Simulation summary

## Zn-In-Cd compound ZnInCd3 (space group No. 8)
DFT-PBEsol results
density of states within about 0.2 eV of the Fermi level: 0.368 states/eV per atom

## silicon monotelluride (space group No. 36), (010) biaxial strain, ε = -1%
GW (G0W0@r²SCAN) results
calculated smallest direct gap: 1.225 eV

## ordered GaP0.4As0.6 (space group No. 119)
PBE0 results
volume: 21.8 Å³/atom

## Rb2NbF4 (rubidium niobium fluoride) (space group No. 139), lattice fixed to that of Cs2NbF4
DFT-PBEsol results
mean distance to the nearest neighbour: 2.404 Å
mean distance from the Rb site to its 9 nearest neighbours: 3.033 Å

## Zr-Zn-Ga compound ZrZnGa2 (space group No. 123)
hybrid DFT (HSE06) results
remark: without LO-TO splitting
top optical phonon: 241 cm-1

## Mg2CrSO8 (space group No. 38)
PET-OMAD-S (machine-learned potential) results
shear modulus (Hill average): 45.21 GPa
Young's modulus (Hill average): 110.1 GPa
highest zone-centre vibration of the computed cell: 1177 cm⁻¹
energy of mixing from MgCrO4 and MgSO4 in the Cmcm structure: 8.988 meV/atom
Poisson's ratio (Hill average): 0.218
longitudinal speed of sound in a polycrystal: 6.356 km/s

## NaLa2RuO6 (sodium lanthanum ruthenium oxide) (space group No. 12)
LAK results
remark: not the ground state
net moment: 0.30 μB/atom

## SrAgLiGe2 (strontium silver lithium germanide) (space group No. 119)
optPBE-vdW results
volume: 21.8 Å³/atom

## SnPb3S8 (space group R-3)
r²SCAN+rVV10 results
volume: 26.8 Å³/atom

## CaCd2Ga2N4 (calcium cadmium gallium nitride) (space group No. 8), lattice fixed to that of CaMg2Ga2N4
DFT (r2SCAN) results
mean distance to the nearest neighbour: 2.007 Å
mean distance from the Cd site to its 4 nearest neighbours: 2.241 Å

## Ru-Cu-Al compound Ru2CuAl (space group No. 123)
HSEsol results
calculated band gap: 0.00 eV

## ZrPdSi (space group Pnma)
WC results
calculated band gap: 0.00 eV

## KRbNaBiF6 (space group No. 216)
DFT (r2SCAN) results
energy of formation: -2.82 eV/atom

## CaCo2SiP (space group No. 107)
DFT-PBEsol results
resistivity times mean free path, ρλ (in the basal plane): 13.78 10⁻¹⁶ Ω m²
resistivity times mean free path, ρλ (along c): 12.87 10⁻¹⁶ Ω m²
Poisson's ratio (Hill average): 0.216
longitudinal speed of sound in a polycrystal: 7.001 km/s
transverse speed of sound in a polycrystal: 4.213 km/s
elastic Debye temperature: 577.0 K

## IrAsSe (space group P213)
TPSS results
remark: doubtful: it includes the strain energy of another functional's geometry
energy of formation: -0.46 eV/atom

## ordered PbSi0.5Ge1.5 (space group No. 8)
hybrid DFT (HSE06) results
remark: without LO-TO splitting
top optical phonon: 372 cm-1